First-principles data

1. anatase-phase TiO2 with 1 Ti replaced by La and 1 O replaced by F in a cell of 8 formula units, most stable arrangement identified, P1 cell fully relaxed at 0 GPa: GGA-PBEsol (remark: not checked against measurements; functionals give different space groups) minimum Γ-point optical phonon wavenumber (24-atom cell, without LO/TO splitting) 49 cm^-1, highest optical phonon frequency at q = 0 (24-atom cell, no non-analytical correction) 810 cm^-1
2. a-TiO2 slab with 4.1 surface OH per nm², reaction O-H* + Hf(NMe2)4 → O-Hf(NMe2)3* + HNMe2 (Hf(NMe2)4 = tetrakis(dimethylamido)hafnium), in-plane cell area 1.46 nm², pressure of the gas 10 Pa: transition-state theory on r²SCAN+rVV10 (remark: this method missed its lab check on sticking probabilities; one patch of a glass that a learned potential made) log10 of net reaction events per site per second at 150 °C, disregarding competing reactions 4.1, log10 of net reaction events per site per second at 250 °C, disregarding competing reactions 4.1, log10 of net reaction events per site per second at 350 °C, disregarding competing reactions 4.0, log10 of net reaction events per site per second at 450 °C, disregarding competing reactions 4.0